Simulation summary

bulk CdTe (F-43m) in which 1.56% of the tellurium sites are occupied by arsenic (impurity density 2.3×10²⁰ cm⁻³), periodic doping, neutral charge state, lattice vectors held at pristine r2SCAN+rVV10 values, SOC off by TASK on r2SCAN geometries (remark: not checked against measurements) → distance of the Fermi level below the top of the valence band when as many holes are added to the undoped host's rigid bands 0.081 eV, g(E_F) of the undoped host in the rigid-band model at equal hole concentration 4.3e+21 per eV per cm³
BAs (F-43m) with Si on 3.12% of the As sites (1.1×10²¹ cm⁻³), periodic array of neutral dopants, at the undoped r2SCAN lattice, no spin-orbit coupling by LAK on r2SCAN geometries (remark: not checked against measurements) → E_VBM − E_F 0.373 eV, height of the conduction-band minimum (CBM) above the Fermi energy 2.035 eV
bulk GaP (F-43m) in which 3.12% of the gallium sites are occupied by cadmium (impurity density 7.7×10²⁰ cm⁻³), neutral dopants in a periodic supercell, undoped r2SCAN lattice parameters, without SOC by TASK on r2SCAN geometries (remark: not checked against measurements) → distance of the Fermi level below the top of the valence band when as many holes are added to the undoped host's rigid bands 0.229 eV, g(E_F) of the undoped host in the rigid-band model at equal hole concentration 5.2e+21 per eV per cm³
Ge-doped BP (F-43m, 3.12% of P sites substituted, 1.3×10²¹ cm⁻³), neutral dopants in a periodic supercell, undoped r2SCAN lattice parameters, without SOC by TASK on r2SCAN geometries (remark: not checked against measurements) → distance of the Fermi level below the top of the valence band when as many holes are added to the undoped host's rigid bands 0.405 eV, g(E_F) of the undoped host in the rigid-band model at equal hole concentration 5.2e+21 per eV per cm³
HfS₂ (P-3m1) with 1.04% N substitution for S (3.1×10²⁰ cm⁻³), periodically doped bulk layered solid, neutral dopants, cell held at the pristine r2SCAN+rVV10 size and shape, no spin-orbit interaction by LAK on r2SCAN+rVV10 geometries (remark: not checked against measurements) → E_VBM − E_F 0.062 eV, height of the conduction-band minimum (CBM) above the Fermi energy 1.699 eV
thallium-doped Si₃Ge (P-4m2) containing 7.5×10²⁰ cm⁻³ of substitutional Tl_Si (2.08% of that sublattice), ordered alloy host, neutral periodic dopants, site surrounded by 2 Si and 2 Ge, undoped r2SCAN lattice kept, Wyckoff site symmetry mm2, no SOC by LAK on r2SCAN geometries (remark: not checked against measurements; another form is close in energy, and other methods may prefer it; the band is ill-defined at some k-points) → E_VBM − E_F 0.196 eV, height of the conduction-band minimum (CBM) above the Fermi energy 0.953 eV
bulk ZnSe (F-43m) in which 3.12% of the selenium sites are occupied by arsenic (impurity density 6.9×10²⁰ cm⁻³), neutral dopants in a periodic supercell, undoped r2SCAN lattice parameters, without SOC by LAK on r2SCAN geometries (remark: not checked against measurements) → hole Fermi energy (E_v − E_F) with the acceptors replaced by host atoms and their holes compensated by jellium 0.140 eV
Be-doped SiGe (F-43m, 6.25% of Si sites substituted, 1.5×10²¹ cm⁻³), ordered alloy, periodically repeated neutral dopants, lattice constants fixed at the undoped r2SCAN values, no SOC by r²SCAN (remark: not checked against measurements) → hole Fermi energy (E_v − E_F) with the acceptors replaced by host atoms and their holes compensated by jellium 0.668 eV
C-doped AlAs (F-43m, 6.25% of As sites substituted, 1.4×10²¹ cm⁻³), neutral dopants in a periodic supercell, undoped r2SCAN lattice parameters, without SOC by r²SCAN (remark: not checked against measurements) → hole Fermi energy (E_v − E_F) with the acceptors replaced by host atoms and their holes compensated by jellium 0.227 eV
2H-phase MoTe₂ (P63/mmc) with 4.17% Ta-for-Mo substitution (dopant concentration 5.4×10²⁰ cm⁻³), periodically doped bulk layered solid, neutral dopants, cell held at the pristine r2SCAN+rVV10 size and shape, no spin-orbit interaction by LAK on r2SCAN+rVV10 geometries (remark: not checked against measurements) → distance of the Fermi level below the top of the valence band when as many holes are added to the undoped host's rigid bands 0.121 eV, g(E_F) of the undoped host in the rigid-band model at equal hole concentration 8.2e+21 per eV per cm³
C-doped BP (F-43m, 3.12% of P sites substituted, 1.3×10²¹ cm⁻³), neutral dopants in a periodic supercell, undoped r2SCAN lattice parameters, without SOC by TASK on r2SCAN geometries (remark: not checked against measurements) → E_VBM − E_F 0.398 eV, height of the conduction-band minimum (CBM) above the Fermi energy 1.875 eV